1. monoclinic Al7Co2Fe2 (C2/m), (010) face, 7.4 Å film: HSE03 (remark: doubtful: it includes the strain energy of another functional's geometry) surface energy 1.9 J m-2
2. rhombohedral BPPt6Sr2 (R-3m), neutral Sr-site vacancy, 30-atom cell, from the pure elements: OFR2 (remark: doubtful: it includes the strain energy of another functional's geometry) ΔEf 4.1 eV
3. SrZnGa (P63/mmc), (11-20) surface, 6.8 Å film: DFT-HSE06 calculated energy band gap 0.0 eV
4. NaLiInGaS4 (I-4): SevenNet-0 (machine-learned potential) average volume per atom 24 Å3/atom
5. CO2Zr6, film, in (10-10) orientation,, about 15 Å thick (on the ordered crystal's own axes), with S for the outermost O: DFT-HSE06 E_vac − EF 3.3 eV
6. orthorhombic AuV5 (Cmmm), (100) face, 8.7 Å film: HISS E_vac − EF 4.6 eV
7. orthorhombic Al5GaN6 (Amm2), neutral N-site vacancy (site 5 of 6), 48-atom cell: DFT-PBEsol net magnetic moment of the simulation cell (spin only) 1 μ_B, maximum spin magnetic moment on a single atom 0.049 μ_B
8. orthorhombic Ga3In5P6Sb2 (Fmm2), neutral In-site vacancy (next to 4 P), 32-atom cell, from the pure elements: GAM (remark: doubtful: it includes the strain energy of another functional's geometry) ΔEf 3.4 eV
9. tetragonal C5Ta4W (I4/mmm), (110) face, 8.8 Å film: DFT-r2SCAN DOS within ~0.2 eV of EF 0.373 states/eV per atom
10. orthorhombic Pb5Sn3Te8 (Cmmm), neutral Sn-site vacancy (site 2 of 2), 32-atom cell, from the pure elements: optB88-vdW (remark: doubtful: it includes the strain energy of another functional's geometry) ΔEf 1.7 eV
11. trigonal Ir2RuSi2 (P-3m1), (10-11) face, 11.4 Å film: WC E_vac − EF 4.8 eV
12. monoclinic AsIn8P2Sb5 (Cm): PET-MAD-S 1.6+D3(BJ) (machine-learned potential) average volume per atom 31 Å3/atom